At the r²SCAN level, ScCu4Be (R3m) shows a ΔH_f of -0.21 eV/atom. According to r2SCAN+rVV10, IrSbSe2S (Pnma) has a ΔH_f of -0.38 eV/atom.